DFT results

When substitutional Ba on the Rb site in RbGaPH [P3m1, #156] (1 in every 9 substituted) is calculated with PET-OMat-S (machine-learned potential), the ΔE_sub is -0.66 eV.
We ran HSE06 on a (11-20) slab of MoAlN2 [P3m1, #156] (9.0 Å thick film) and found that its theoretical energy gap is 0.00 eV.
We ran MGGAC on a (001) slab of CeRuSn [C2/m, #12] (19.2 Å thick film) and found that its theoretical energy gap is 0.00 eV.
When a two-dimensional crystal of Bi2Sb4Se3Te6 [Cm, #8] (1L) is calculated with rVV10, the cleavage energy is 0.42 J/m^2.
We ran BEEF-vdW on Nb2Al3Pt3 [Pmmn, #59] and found that its electronic DOS in a window of about ±0.4 eV centered on the Fermi energy is 0.684 states/eV per atom.
We ran r2SCAN+rVV10 on substitutional Si on the Se site (site 1 of 2) in 4Hb-TaSe2 (1 in every 24 substituted) and found that its electronic DOS in a window of about ±0.4 eV centered on the Fermi energy is 0.507 states/eV per atom.
When TiRuO3 [P21/m] is calculated with rev-vdW-DF2 (remark: doubtful: it includes the strain energy of another functional's geometry), the E_f is -1.98 eV/atom.
When substitutional W on the Ta site in Ta2PdS6 [C2/m, #12] (1 in every 6 substituted) is calculated with rVV10, the ΔE_sub is 1.71 eV.
We ran HSE06+D3(BJ) on a two-dimensional crystal of SbP [R3m, #160] (1L) (remark: doubtful) and found that its electron affinity is 3.29 eV.
We ran r2SCAN on a (110) slab of Mn2NiAl3 [P4/mmm, #123] (3.9 Å thick film) and found that its total magnetic moment per atom is 1.30 μB/atom.
When a neutral vacant As site (site 5 of 5) in Ga3Al3As5Sb [Pm, #6] (calculated in a cell of 24 atoms) is calculated with HSE06, the theoretical highest occupied to lowest unoccupied eigenvalue gap is 0.000 eV.
When a neutral Al-on-Sb antisite in Y6AlSb2 [P-62m] (27-atom cell, from the pure elements) is calculated with LDA (remark: doubtful: it includes the strain energy of another functional's geometry), the E_f is 1.97 eV.
When Ag2Te2Se [C2/m] is calculated with r2SCAN, the electronic DOS in a window of about ±0.2 eV centered on the Fermi energy is 0.507 states/eV per atom.
When P substituting for Te in ScTeSe [Cmcm] (25% P) is calculated with r2SCAN, the a is 4.028 angstrom, the unit cell dimension b is 14.59 angstrom, the cell parameter along the c axis is 5.290 angstrom, the mean distance between the dopant and its 4 nearest neighbours is 2.653 angstrom and the change in average atomic volume is -4.359 %.
When a (100) slab of Cu2GeS3 [Imm2, #44] (3.7 Å thick film) is calculated with PBEsol, the valence band maximum below the vacuum level is 4.95 eV.
When a (110) slab of Tl4ZrTe4 [C2/m, #12] (8.1 Å thick film) is calculated with HISS+SOC, the theoretical energy gap is 1.53 eV.
When a (11-20) slab of ordered Mg0.25Hg0.5Zn0.25S [R3m, #160] (4.0 Å thick film) is calculated with HISS, the theoretical energy gap is 3.72 eV.
We ran rVV10 on a two-dimensional crystal of AsSeCl [C2/m, #12] (3L) and found that its electron effective mass is 0.25 m0.
We ran HSE06 on a (100) slab of Sr2CdAs2 [Cmc2_1, #36] (8.8 Å thick film) and found that its theoretical energy gap is 0.91 eV.
When neutral Y on the Co site in YCo4Ni8 [C2/m, #12] (calculated in a cell of 26 atoms) is calculated with r2SCAN, the electronic DOS in a window of about ±0.4 eV centered on the Fermi energy is 0.951 states/eV per atom, the electron spin polarization in an energy window around E_F is -62.78 %, the total spin moment per cell is 20.2 μ_B and the maximum atom-resolved spin moment is 1.986 μ_B.
We ran r2SCAN on a (10-10) slab of Fr3OI [P6_3/mmc, #194] (14.1 Å thick film) and found that its valence band maximum below the vacuum level is 3.26 eV.
We ran PBEsol+DMFT on a neutral V vacancy in a sheet of VSe2 (36-atom cell) and found that its largest screened d-shell local moment in the paramagnetic phase is 0.661 μ_B and its instantaneous d-shell moment (maximum over sites) is 1.895 μ_B.
We ran MS-PBEl on a (010) slab of PbCd3Se2Te2 [Amm2, #38] (15.1 Å thick film) and found that its valence band maximum below the vacuum level is 5.12 eV.
When substitutional Zr on the La site in LaRuAsO [P4/nmm, #129] (Zr doping level: 25%) is calculated with r2SCAN+SOC, the electronic DOS in a window of about ±0.4 eV centered on the Fermi energy is 0.231 states/eV per atom.
We ran rev-vdW-DF2 on a two-dimensional crystal of Pb2CdO2Cl2 [C2/m, #12] (1L) and found that its valence band maximum below the vacuum level is 6.15 eV.
We ran r2SCAN+D3(BJ)-ATM on Ti substituting for Zr (next to 1 S and 5 Se) in Hf2Zr2S3Se5 [Pm] (1 in 4) and found that its ΔE_sub is 0.95 eV.
We ran MACE-MPA-0+D3(BJ) (machine-learned potential) on a neutral Se vacancy (site 3 of 3) in Mg4Zn4S5Se3 [P3m1] (48-atom cell, from the pure elements) and found that its E_f is 3.96 eV.
When substitutional Co on the Ti site in α-TiCr2 (1 in every 8 substituted) is calculated with PBEsol, the electronic DOS in a window of about ±0.4 eV centered on the Fermi energy is 0.858 states/eV per atom, the electron spin polarization in an energy window around E_F is 3.79 %, the total spin moment per cell is 3.093 μ_B and the maximum atom-resolved spin moment is 1.428 μ_B.
When Cs3Rb2CuBiSb [R3m] is calculated with WC (remark: doubtful: it includes the strain energy of another functional's geometry), the excess enthalpy over a mechanical mixture of R-3m Cs3Rb2CuSb2 and R-3m Cs3Rb2CuBi2 is 0.019 meV per atom.
We ran r2SCAN on a neutral vacant Pt site (site 1 of 5) in La2Pt8P [Cm, #8] (calculated in a cell of 33 atoms) and found that its maximum displacement of a host atom from its unrelaxed position is 0.105 angstrom.
We ran PBEsol on Ag5Al4 [I4/mmm, #139] and found that its electronic DOS in a window of about ±0.2 eV centered on the Fermi energy is 0.330 states/eV per atom.
We ran PBEsol on Zr6MnAu [Cmmm, #65] and found that its cell volume per atom is 19.7 Å^3/atom.